Computed values

DFT (r2SCAN) predicts that Ta5Nb [P-3m1] (-0.75% uniaxial strain along [0001]) has an atomic volume of 18.0 Å³ per atom.
DFT-PBEsol gives WRu$_3$CoSi$_5$ [P4mm] a lowest q = 0 optical phonon frequency ν$_{opt}$ (minus sign if imaginary) of 66.12 cm⁻¹.
DFT (r2SCAN) predicts that B1 HfC has an atomic volume of 12.4 Å³ per atom.
DFT-PBEsol gives CoSnNi$_6$ [P4/mmm] a ΔH$_f$ of -0.08 eV per atom.
GW (G0W0 from r2SCAN) predicts that Cu$_3$P [Pm-3m] has a calculated band gap E$_g$ of 0.83 eV.
hybrid DFT (HSE06) predicts that Nb$_3$Mo$_{13}$ [Amm2] (10 GPa) has a mean density of states in a window of roughly ±0.4 eV centred on E$_F$ of 0.428 states/eV per atom.
PBEsol+DMFT gives Cr$_2$VNb$_2$N$_5$ [P1] (Cm ordering) a maximum PM-phase persistent d-shell moment of 2.678 μ_B and a largest instantaneous d-electron local moment of 2.935 μ_B.
hybrid DFT (HSE06) gives Sm$_2$CN$_2$O$_2$ [P-3m1] a magnetic moment per atom of 1.43 μB per atom.
DFT (r2SCAN) predicts that BaVAsO$_6$ [P-31c] has a ΔH$_f$ of -2.36 eV per atom.
DFT (r2SCAN) predicts that Rb$_2$KAu$_3$Bi$_2$ [R-3m] has an atomic volume of 33.8 Å³ per atom.
hybrid DFT (HSE06) predicts that Na$_2$Li$_2$ZrS$_2$O$_2$ [C2/m] has a calculated minimum direct band gap of 2.882 eV.
PET-OMat-S (machine-learned potential) predicts that Ti$_2$Si$_2$WC$_5$ [P3m1] has a lowest q = 0 optical phonon frequency ν$_{opt}$ (minus sign if imaginary) of 67.16 cm⁻¹.